DFT results

Calculations on EtSH adsorbed on Si(111), with one OH on each top Si atom (coverage 0.87 per nm², intact) with rev-vdW-DF2//r²SCAN+rVV10 (remark: not checked against measurements; an idealized termination) yield an adsorption energy E$_{ads}$ (negative = exothermic) of -0.55 eV.
With rev-vdW-DF2, we obtain for CO adsorbed on Rh(211) precovered with 5.6 C per nm² (1.07 nm² cell) (remark: this method missed its lab check on clean surfaces; the surface itself rearranges; the layer has a lower arrangement that the search missed) an E$_{ads}$ (negative if bound) of -2.17 eV and a coverage-induced change in adsorption energy from the clean surface (positive if weaker) of 0.00 eV.